Computed values

According to HSE06, interstitial Al in ZnAl2Se4 (I-4) has a (3+/+) thermodynamic transition level above the valence band edge of 2.00 eV and a (3+/+) thermodynamic transition level below the conduction band edge of 1.30 eV.